Simulation summary

## the reaction CH3C(CH2)(CH3)NH2* → CH3C(CH)(CH3)NH2* + H* on Mo(110)
RPBE//rev-vdW-DF2 results
transition-state energy relative to the adsorbed reactant: 0.59 eV